First-principles data

Formula & Symmetry & System & Theory & Remark & Relaxation volume (charge 0) [Å³] \\
\hline
4H-SiC & #186 & zinc at an interstitial site (Zn$_{i}$), in the lowest-energy configuration along its migration path & hybrid DFT (HSE06) & a rival form or path lies close; not checked against measurements & 15.3 \\